Computed values

Task: estimate the r2SCAN result for La6RuIr2Rh (R3, No. 146).
Answer: a-axis lattice constant 7.234 Å and lattice constant c 19.51 Å